Simulation summary

film of Er (0001) [P6₃/mmc] on WS₂ (0001) [P6₃/mmc] / r2SCAN+rVV10 (remark: this method failed a lab check: work of separation) / ideal work of separation 1.51 J/m2
film of Cr₃C (001) [Pnma] on HfSe₂ (0001) [P3̄m1] / r2SCAN+rVV10 (remark: this method failed a lab check: work of separation) / ideal work of separation 1.64 J/m2